## NaAgLi2H8N4 (space group C2)
GGA-PBEsol results
remark: doubtful: the cell and its end members may not have kept one structure
NaLiH4N2–AgLiH4N2 mixing energy (Fdd2 endmembers as reference): 5.056 meV/atom